1. Ga2TeS, nanosheet: DFT-HSE06 (remark: doubtful) ionization energy 5.3 eV
2. NaGeBiTe3 (11-20) (space group P3m1, trigonal), 10.8 Å film: rVV10 ionization energy 4.8 eV
3. In5GaSb6 (1 0 0) (space group C2, monoclinic), 6.8 Å film: DFT-HSE06 ionization energy 4.9 eV
4. InAl5As6 (1 0 0) (space group C2, monoclinic), 6.1 Å film: DFT-HSE06 ionization energy 5.9 eV
5. Sn2SSe3 (space group Cm, monoclinic), nanosheet, 1 layer: rVV10 (remark: doubtful) ionization energy 6.1 eV
6. scheelite-type scandium vanadate (0 0 1) (space group I41/a, tetragonal), 7.9 Å film: DFT-HSE06 ionization energy 8.9 eV
7. NaAg2AsO4 (1 0 0) (space group I-42m, tetragonal), 7.4 Å film: r2SCAN+D3(BJ)-ATM ionization energy 5.9 eV
8. K2CdGeSe4, (100) film, about 8 Å thick (on the ordered crystal's own axes): HISS+SOC ionization energy 6.3 eV
9. PdTl2Br2Cl4 (1 0 1) (space group I4/mmm, tetragonal), 11.3 Å film: DFT (LDA) ionization energy 6.9 eV
10. Rb2NiH4, (100)-oriented slab, about 9 Å thick (on the ordered crystal's own axes), with Cl for the outermost H: DFT-PBEsol ionization energy 5.3 eV
11. PbFCl-type HoSF (1 0 0), 3.7 Å film: DFT-PBEsol ionization energy 6.1 eV
12. LiSnAs (10-11) (space group R-3m, rhombohedral), 14.4 Å film: DFT (LDA) ionization energy 3.8 eV
13. Cd5S2Se3 (1 0 0) (space group C2, monoclinic), 18.9 Å film: DFT-PBEsol ionization energy 5.8 eV
14. TiSnPtS6 (space group Cm, monoclinic), nanosheet, 1 layer: DFT (LDA) ionization energy 6.3 eV
15. K2NaScF6 (1 0 0) (space group I4/m, tetragonal), 8.9 Å film: DFT (LDA) ionization energy 7.0 eV
16. zirconium(IV) nitride (11-20) (space group R-3m, rhombohedral), 8.5 Å film: DFT-HSE06 ionization energy 3.7 eV